Simulation summary

formula & space group & functional & remark & ω_max(Γ) [1/cm] \\
\hline
Lu2SiSe & R-3m, No. 166 & PET-OMAD-S (machine-learned potential) & without LO-TO splitting & 296 \\